First-principles data

1. monoclinic SrAuSi$_2$P$_3$ (space group P2$_1$/m): SevenNet-0 (machine-learned potential) elastic Debye temperature 155.3 K
2. BeAg2GeSe4 (space group I-4): PBEsol elastic Debye temperature 221.9 K
3. Ba3SnTe4 (space group Pm-3m): LDA elastic Debye temperature 177.2 K
4. tetragonal intermetallic Mg$_2$AlSn (space group I4/mmm): PBEsol elastic Debye temperature 275.5 K
5. tetragonal Sr$_2$SeF$_2$ (space group I4/mmm): PBEsol elastic Debye temperature 277.5 K
6. triclinic ZnFeP$_2$O$_7$ (space group P1): SevenNet-l3i5 (machine-learned potential) elastic Debye temperature 449.9 K
7. orthorhombic Ga$_2$AlP$_2$Sb (space group Imm2): MACE-MPA-0 (machine-learned potential) elastic Debye temperature 348.0 K
8. tetragonal intermetallic BaCaGa (space group I4mm): PBEsol elastic Debye temperature 188.2 K